DFT results

Q: What does HSE06 give for Mn on Ga's site next to Sn on Ga's site in wurtzite GaN (P63mc) (charge +1, spin 2, about C1 symmetry, nucleus: Ga with 4 N at 1.94 to 1.95 Å, 3.11 Å from the atom with the most spin) (remark: the isotropic part lacks core polarization)?
A: The ⁶⁹Ga A-tensor eigenvalue of least magnitude is 12.9 MHz, the intermediate-magnitude principal value of the ⁶⁹Ga hyperfine tensor is 13.9 MHz and the ⁶⁹Ga principal hyperfine coupling constant (largest in magnitude) is 16.3 MHz.